Calculated properties

formula, symmetry, case, method, remark, "ν_res, lowest resonant scattering frequency of phonons, sharp or broad, from phase shifts [THz]"
3C-SiC, F-43m, "Pt on Si's site, charge +1, 1 unpaired electron", r²SCAN + T-matrix, "not checked against measurements; the defect's scattering is probably a little low; a charged defect's resonance can depend on the cell's size; leaves out scattering by the defect's spin or reorientation; rough, as its electronic state depends on the k-points; sensitive to a small gap between the defect's levels", 2.2